First-principles data

formula & case & functional & remark & E$_{seg}$ vs. substitutional solute in bulk Ru (E$_{seg}$ < 0: segregation favored) [eV] \\
\hline
titanium at the Σ7 (0001) twist grain boundary in hexagonal close-packed ruthenium & replacing Ru at the most open boundary site, coverage of one solute atom per 1.33 nm² & r2SCAN & this method missed its lab check & -0.36 \\